Simulation summary

With r2SCAN with HSE06 band edges, we obtain for C<sub>O</sub> in orthorhombic La<sub>4</sub>SiO<sub>8</sub> in Pnma (4c site (0.34, 0.25, 0.76)) (remark: further charges may be stable) a transition level ε(1−/2−) measured from the VBM of 3.49 eV and a transition level ε(1−/2−) measured down from the CBM of 2.21 eV. With DD-RSH-CAM, we obtain for Ru<sub>Zr</sub> in baddeleyite (zirconium oxide) a transition level ε(3+/1+) measured from the VBM of 0.71 eV, a transition level ε(3+/1+) measured down from the CBM of 5.56 eV, a transition level ε(1−/2−) measured from the VBM of 4.50 eV, a transition level ε(1−/2−) measured down from the CBM of 1.77 eV, a transition level ε(2−/3−) measured from the VBM of 5.68 eV and a transition level ε(2−/3−) measured down from the CBM of 0.59 eV. With HSE06, we obtain for Se<sub>N</sub> in β-trisilicon tetranitride (2c position, (x, y, z) = (1/3, 2/3, 0.25)) a transition level ε(1+/1−) measured from the VBM of 3.76 eV and a transition level ε(1+/1−) measured down from the CBM of 2.01 eV. With r2SCAN with HSE06 band edges, we obtain for V<sub>Bi</sub> in monoclinic MgBi<sub>2</sub>O<sub>4</sub> in C2/m a transition level ε(3+/2+) measured from the VBM of 0.08 eV, a transition level ε(3+/2+) measured down from the CBM of 3.15 eV, a transition level ε(2+/1+) measured from the VBM of 0.62 eV, a transition level ε(2+/1+) measured down from the CBM of 2.61 eV, a transition level ε(1+/0) measured from the VBM of 0.85 eV and a transition level ε(1+/0) measured down from the CBM of 2.38 eV. Calculations on S<sub>N</sub> in beta-tricalcium dinitride with HSE06 (remark: further charges may be stable) yield a transition level ε(1+/0) measured from the VBM of 1.70 eV and a transition level ε(1+/0) measured down from the CBM of 0.02 eV. Calculations on Mg<sub>Y</sub> in orthorhombic YBO<sub>2</sub>Se in Cmc2<sub>1</sub> with DD-RSH-CAM (remark: further charges may be stable) yield a transition level ε(0/1−) measured from the VBM of 1.03 eV and a transition level ε(0/1−) measured down from the CBM of 3.28 eV. Calculations on V<sub>Ga</sub> in monoclinic ordered CuGaSe<sub>0.5</sub>S<sub>1.5</sub> in C2 with r2SCAN with HSE06 band edges (remark: further charges may be stable) yield a transition level ε(0/1−) measured from the VBM of 0.26 eV, a transition level ε(0/1−) measured down from the CBM of 1.68 eV, a transition level ε(1−/2−) measured from the VBM of 0.45 eV, a transition level ε(1−/2−) measured down from the CBM of 1.48 eV, a transition level ε(2−/3−) measured from the VBM of 0.86 eV and a transition level ε(2−/3−) measured down from the CBM of 1.07 eV. With r2SCAN with HSE06 band edges, we obtain for Zr<sub>Y</sub> in monoclinic Y<sub>2</sub>OS<sub>2</sub> in P2<sub>1</sub>/c (on the 4e position, fractional coordinates 0.08, 0.14, 0.32) (remark: further charges may be stable) a transition level ε(1+/0) measured from the VBM of 2.77 eV and a transition level ε(1+/0) measured down from the CBM of 0.81 eV.